DFT results

compound & symmetry & functional & result \\
\hline
Y2Ru2Al & Immm & r²SCAN & density 6.75 g/cm³; energy above competing phases -10 meV/atom; cohesive energy 5.39 eV/atom; states at Fermi level 0.68 per eV per atom \\
RbCr8O16 & P4/n & r²SCAN & bulk modulus 153 GPa \\